First-principles data

## a-La2Hf2O7, reaction La-O + H2O → La-OH + H-O of one molecule with one La-O bond, at one 2.42 Å bond picked for a low transition state, with the attacked La bonded to 6 O, and the leaving O to 1 Hf and 2 La at angles of 104° and 131° to the bond
r2SCAN+rVV10 results
remark: this method missed its lab check on reaction energies; a learned potential made the glass; other bonds change too; the search is unsure in glasses with a metal; the attacked bond doesn't fully break; the energy may include a settling of the glass
overall reaction energy from the free gas molecule and guest-free glass to the product (negative if downhill): -1.33 eV

## hydroxylated hexagonal La2O3(0001) surface with 10.0 OH/nm², reaction O-H* + Ti(NMe2)4 → O-Ti(NMe2)3* + HNMe2 (first ligand exchange), 1.20 nm² cell
transition-state theory on r2SCAN+rVV10 results
remark: this method missed its lab check on barriers
common logarithm of the rate constant in s⁻¹ for the adsorbed reactant to cross the barrier at 100 °C: 10.9
common logarithm of the rate constant in s⁻¹ for the adsorbed reactant to cross the barrier at 200 °C: 11.4
common logarithm of the rate constant in s⁻¹ for the adsorbed reactant to cross the barrier at 300 °C: 11.7
common logarithm of the rate constant in s⁻¹ for the adsorbed reactant to cross the barrier at 400 °C: 12.0

## one Cl atom on free-standing monolayer h-BN with a four-atom hole (one N and its three neighbours) whose 6 rim atoms are replaced by O
r2SCAN+rVV10 results
remark: r2SCAN+rVV10 missed the one such barrier measured; a trap on the path costs more to leave; the atom probably desorbs more easily than it passes
through-sheet diffusion barrier measured from the landing position: 1.18 eV

## AlN(0001) slab with three F adatoms per four first-layer Al atoms, C atom (bonded to H, N and C; C-N 1.35 Å, C-C 1.38 Å) of intact adsorbed pyridine, coverage 1.00 per nm²
PBEsol ΔSCF on r2SCAN+rVV10 geometries results
remark: its lab check passed, but had no case like this; the slab has an unscreened polarization field; the slab's own field lowers the top's lines by roughly 0.55 eV against the substrate's; a bond of the surface opens
C 1s binding energy (referenced to the vacuum level of the adsorbate-free surface, calibrated to one measured line): 291.51 eV

## wurtzite GaN [P63mc], P on N's site next to a vacancy of N, net spin 0 μB at charge +1 and 1 μB at charge 0, in a metastable form at charge +1
r²SCAN results
remark: this method missed its lab check
(0/+) CTL above the VBM: 2.05 eV
(0/+) CTL below the CBM: 0.32 eV

## a Si vacancy with added 2 H near the interface of HfSiO4 on Si(001), 3.1 Å into the Si from interface 1, the upper (001) face of Si against HfSiO4
HSE06 results
remark: one site in one model; one charge is only metastable; includes a wider rearrangement of the stack; this method missed its lab check
defect level (+2/0) above EV of silicon: -0.29 eV
defect level (+1/0) above EV of silicon: -0.46 eV
defect level (0/-1) above EV of silicon: 1.37 eV

## decomposition of surface-bound RuO4 to surface-bound RuO3 and O on Ru(0001) with 5.9 coadsorbed CO per nm², 1.02 nm² cell
harmonic transition-state theory on optB88-vdW//rev-vdW-DF2 results
remark: the same calculation in rev-vdW-DF2 missed its lab check on clean surfaces' barriers; an adsorbed state may be short-lived; it may split as it lands; may be too fast, as any rise to the separated fragments isn't counted
log10 of the forward rate coefficient in s⁻¹ at 200 °C: 12.6
log10 of the forward rate coefficient in s⁻¹ at 300 °C: 12.7
log10 of the forward rate coefficient in s⁻¹ at 400 °C: 12.7

## gas-phase dissociation VCl3(NHtBu)⁺ → VCl2(NHtBu)⁺ + Cl
ωB97M-V//ωB97X-D3(BJ) results
remark: not checked against measurements; the double hybrid and the other functionals disagree; the ion is at best metastable
ΔE_diss(0 K): 2.67 eV

## WSi2 [I4/mmm], V migration by the vacancy mechanism, on W's site, paired with a vacancy of W, rich limits set by the pure elements or spontaneous vacancies, ignoring other compounds
RPBE on r2SCAN geometries results
remark: the same calculation in r2SCAN missed its lab check; may not be converged with the cell's size; an upper bound; diffusion in real samples may be far faster
Q with thermal equilibrium vacancies (W-rich limit): 9.29 eV
Q with thermal equilibrium vacancies (Si-rich limit): 8.38 eV

## a-Nb2O5, reaction Nb-O + H2 → Nb-H + H-O of one molecule with one Nb-O bond, at one 3.99 Å bond picked for a low transition state, with the attacked Nb bonded to 6 O, and the leaving O to 2 Nb at angles of 55° and 167° to the bond
r2SCAN+rVV10 results
remark: barely checked against measurements; a learned potential made the glass; other bonds change too; probably about 0.2 eV too low, to judge by coupled cluster on molecules; the search is unsure in glasses with a metal; reducing the cations instead may be far more favourable; the attacked bond doesn't fully break
ETS − E(lowest state of the molecule beside the bond): 0.67 eV

## reaction of HCl with Ti(OH)2F–OTi(OH)3 (model compound for TiO2) that cleaves the Ti–O linkage in aqueous solution, 3 further explicit waters, etchant at 1 mol/L, its parts already together, a path on which the metal first binds the new group
r2SCAN-D4/SMD//B3LYP-D4 results
remark: this method missed its lab check; includes the metal's uptake of water; the metal may hold too few waters; forms with a further bridge, which can be much lower, were left out
G(reactant complex) − G(separated reactants) at 25 °C: -37.7 kJ/mol
activation free energy from the separated reactants to the first transition state (Ti–Cl bond formation) at 25 °C: 7.7 kJ/mol
free energy at 25 °C of the intermediate with the bond unbroken and a new non-aqua ligand on the metal centre, relative to the isolated reactants: -19.9 kJ/mol
relative free energy of TS2 at 25 °C (Ti-O cleavage, separated reactants taken as zero): 8.2 kJ/mol
product-complex free energy at 25 °C, referenced to the free reactants: -6.2 kJ/mol

## (101)-oriented α-cristobalite SiO2 with 4.9 single surface silanol groups per square nanometer, etch step (*O)3SiF + HF(g) + H2O(g) → (*O)2SiF2 + *OH + H2O(g) (HF breaking the Si-O back bond, with H2O as the proton's relay; biaxially strained by +2%), 1.70 nm² cell
HSE06-D3(BJ)//r2SCAN+rVV10 with a ωB97M-V cluster correction results
remark: r2SCAN+rVV10 missed its lab check on barriers; a better way to the gas may need less; a higher saddle may lie on the way; a lower path may exist
effective barrier (largest energy rise from an earlier to a later state along the pathway, including desorption): 1.25 eV

## a-Ta3N5, reaction Ta-N + CH3OH → Ta-OCH3 + H-N of one molecule with one Ta-N bond, at one 2.11 Å bond picked for a low transition state, with the attacked Ta bonded to 6 N, and the leaving N to 4 Ta at angles of 95°, 119° and 148° to the bond
transition-state theory on r2SCAN+rVV10 results
remark: not checked against measurements; a learned potential made the glass; other bonds change too; the attacked bond doesn't fully break; no tunnelling or back reaction
log10 of the frequency factor in s⁻¹ at 25 °C, zero-point term included: 14.4
log10 of the frequency factor in s⁻¹ at 400 °C, zero-point term included: 13.8
log10 of the frequency factor in s⁻¹ at 900 °C, zero-point term included: 13.6

## fluorinated m-HfO2(-111) slab with F coverage of 18.3 nm⁻², recoil ejection of HfF from the surface, kick along the outward normal to the group HfF as a whole with ligands that it shared with its neighbours, which has 3 Hf-O, 3 Hf-F and 1 F-Hf bonds to the surface and whose Hf lies 2.23 Å below the highest atom, 1.31 nm² cell at 0 K
r²SCAN results
remark: not checked against measurements
energy to remove a neutral HfF fragment to infinity without any relaxation: 19.29 eV

## gaseous In(C5Me5)Me2, name: dimethyl(pentamethylcyclopentadienyl)indium
G0W0@ωB97X-D3(BJ)//ωB97X-D3(BJ) results
remark: not checked against measurements
vertical ionization energy from occupied level 8 (counted from the HOMO, degenerate levels as one): 13.5 eV
vertical ionization energy from occupied level 9 (counted from the HOMO, degenerate levels as one): 13.8 eV
vertical ionization energy from occupied level 10 (counted from the HOMO, degenerate levels as one): 14.3 eV
vertical ionization energy from occupied level 11 (counted from the HOMO, degenerate levels as one): 14.4 eV
vertical ionization energy from occupied level 12 (counted from the HOMO, degenerate levels as one): 14.9 eV
vertical ionization energy from occupied level 13 (counted from the HOMO, degenerate levels as one): 15.0 eV

## cyclo[CH2CH2CH2CH2CH2CH]_ads → cyclo[CH2CH2CH2CH2CHCH]_ads + H_ads at the Al/Ru-terminated RuAl(110) surface
harmonic transition-state theory on optB88-vdW//rev-vdW-DF2 results
remark: the same calculation in rev-vdW-DF2 missed its lab check on barriers
log10 of the forward rate coefficient in s⁻¹ at 200 °C: 12.9
log10 of the forward rate coefficient in s⁻¹ at 300 °C: 12.9
log10 of the forward rate coefficient in s⁻¹ at 400 °C: 13.0
log10(k_rev/s⁻¹) at 300 °C, per site at unit coverages: 6.9

## c-Si, Zn(Si)–Co(i) center, net spin 0 μB at charge +1 and 1 μB at charge 0
HISS results
remark: may be a broken-symmetry spin state; the spin is unsure; such values missed their lab check
E(q = +1, Req of q = 0) − E(q = +1, Req of q = +1): 0.14 eV
SHR in charge state +1, from the geometry of charge state 0: 6.6
effective vibrational quantum ħΩ at charge +1 along the generalized coordinate Q between charge states +1 and 0: 21 meV
E(q = 0, Req of q = +1) − E(q = 0, Req of q = 0): 0.16 eV
SHR in charge state 0, from the geometry of charge state +1: 6.8
effective vibrational quantum ħΩ at charge 0 along the generalized coordinate Q between charge states +1 and 0: 23 meV

## clean Ge(111)-(2×2) with adatoms, reaction GeH3CH3(g) → GeH2CH3* + H* (dissociative adsorption; GeH2CH3 goes to the Ge rest atom and H to the Ge adatom) at an adatom and the nearest rest atom (bare Ge and bare Ge), 1.66 nm² cell
r2SCAN+rVV10 results
length of the newly formed Ge-Ge bond in the product: 2.43 angstrom
H–Ge distance for the bond formed in the reaction, in the product: 1.55 angstrom

## H interstitial in amorphous Sn-Zn-O (Sn:Zn = 1:2), 154-atom sample no. 6
HSE06 + transition-state theory with r2SCAN prefactors results
remark: a learned potential made the glass; the activation energy is too high, to judge by measurements on In-Ga-Zn oxides
activation energy of the defect's diffusivity at charge +1, 100 to 400 °C: 1.18 eV
log D0 (base 10, D0 in cm²/s) from the Arrhenius relation D = D0 exp(-Ea/kT), q = +1, 100 to 400 °C: -1.0

## wurtzite ZnO [P63mc], Cu on Zn's site next to S on O's site, charge +2, spin 1/2, about C1 symmetry, nucleus: Zn with 4 O at 1.91 to 2.03 Å and 1 Cu at 2.59 Å, 2.59 Å from the atom with the most spin
HSE06 results
net spin within the atom's Voronoi cell: 0.004 electrons
s-orbital spin population in the atom's PAW sphere: -0.002 electrons
atomic p spin population ρp (PAW sphere): -0.002 electrons
d contribution to the site's PAW-sphere spin magnetisation: 0.007 electrons

## β-Si3N4(0001) covered with OH (6.0 nm⁻²) and NH (6.0 nm⁻²), band of the N-H stretch of weakly hydrogen-bonded NH bonded to two Si (one mode per cell) at the reacting site after the step O-H* + SiMe3(NMe2) → O-SiMe3* + HNMe2, 1.5 nm² cell
rev-vdW-DF2 results
remark: not checked against measurements; the product may have lower forms
out-of-plane IR intensity per cell: 24 km/mol

## the gas-phase ion-pair formation e⁻ + CuF(hfac) → Cu(hfac)⁺ + F⁻ + e⁻, hfac: hexafluoroacetylacetonato
ωB97M-V//ωB97X-D3(BJ) results
remark: not checked against measurements
thermochemical onset at 0 K: 9.21 eV

## O_i near the SiO2/Si0.5Ge0.5(001) interface, Si0.5Ge0.5 coherently strained to Si, 3.7 Å into the amorphous SiO2 from interface 2, bonded to 1 O + 1 Si at charge 0, bonded to 2 Si at charge -2
HSE06 results
remark: one site in one model; shallow levels aren't counted; its depth differs with its charge
charge state stable throughout the band gap of Si0.5Ge0.5: -2 e

## sinoite (Si2N2O), Mn(Si), charge 0, spin 3/2, about C1 symmetry, nucleus: Si with 1 O at 1.62 Å and 3 N at 1.72 to 1.73 Å, 3.13 Å from the atom with the most spin
HSE06 results
remark: the isotropic part lacks core polarization
²⁹Si A-tensor principal component of least magnitude: -7.04 MHz
²⁹Si hyperfine parameter A2 (principal values ordered by magnitude): -7.27 MHz
largest-magnitude principal value of the ²⁹Si hyperfine tensor: -9.65 MHz

## beta-Ga2O3 [No. 12], Fe(Ga)–Sn(Ga) center, in its lowest form at each charge
HSE06 results
remark: not checked against measurements
(0/+) CTL above the VBM: 3.32 eV
pressure coefficient of the (+1/0) transition level relative to the valence band maximum: 17 meV/GPa
pressure coefficient of the energy separation from the (+1/0) level up to the CBM: 29 meV/GPa

## sapphire (Al2O3), Ga(Al)–Y(Al) center, charge +1, spin 1/2, about C1 symmetry, nucleus: Ga with 5 O at 1.84 to 2.10 Å, part of the defect, 2.44 Å from the atom with the most spin
r2SCAN on HSE06 geometries results
remark: the isotropic part lacks core polarization; in a test radical the isotropic part was over 25% off the all-electron value
isotropic hf interaction constant a of ⁶⁹Ga: -39.8 MHz
⁶⁹Ga anisotropic hyperfine parameter b (A∥ = a + 2b): 0.84 MHz

## an O vacancy with added H near the interface of SiO2 on Si0.75Ge0.25(110) strained to Si, 0.3 Å into the amorphous SiO2 from interface 1
r²SCAN results
remark: one site in one model; the same calculation in HSE06 missed its lab check
Et − Ev (+1/0), Si0.75Ge0.25: 0.13 eV
Et − Ev (0/-1), Si0.75Ge0.25: 0.55 eV

## amorphous mixed oxide of indium, gallium and zinc in the atomic proportions 2:1:3, Ga atom (bonded to 4 O; 3.75 Å from the defect) at an O vacancy holding one H (charge +1; as H on metal; the missing O was bonded to 2 In and 1 Ga; nearest metals In at 2.1 Å, In at 2.3 Å, Ga at 2.7 Å, Zn at 3.0 Å and Ga at 3.2 Å)
r²SCAN results
remark: such values missed their lab check; a learned potential made the glass; includes a lasting rearrangement of the glass
⁷¹Ga quadrupolar coupling constant C_Q: 13.6 MHz
EFG asymmetry parameter η: 0.47

## amorphous gallium zinc oxide with an atomic Ga:Zn ratio of 1:2, O atom (neighbours Ga at 1.86 Å (which has 5 O), Zn at 1.95 Å (4 O), Zn at 1.97 Å (4 O), Zn at 2.05 Å (4 O)), defect-free, quenched sample 6, 1 eV broadening, energy scale calibrated to ZnO's measured peak
r2SCAN with half a core hole results
remark: not checked against measurements; a learned potential made the glass
O K-edge XAS peak cross-section (1st of 2 peaks): 2.03 Mb
O K-edge XAS intensity at the top of peak 2 of 2 (as a cross section): 0.79 Mb

## monoclinic ZrO2 [P21/c], Ga on Zr's site, net spin 1 μB at charge 0 and 0 μB at charge -1
HSE06 results
remark: the same atoms are lower as another defect; such energies were too low in their lab check
vertical PL energy, conduction band electron captured by the defect at q = 0: 3.05 eV

## layered hexagonal (held flat) AlN with Ca on 16.7% of the cation sites and Ti on 16.7% of the cation sites, clamped to the wurtzite phase's (0001) plane at +3% biaxial strain, one quasi-random Al32Ca8Ti8N48 cell
LDA results
remark: not checked against measurements
energy relative to the wurtzite film: 112.9 meV per formula unit

## an extra Ag atom in amorphous SiO2 with one OH group to six Si, mean over cells' lowest sites
DD-PBE0 on r2SCAN geometries results
remark: not checked against measurements; the glass is a bond-switching model; an electronic state is unsure; this method may prefer other sites
(+/2+) CTL above the VBM: 1.20 eV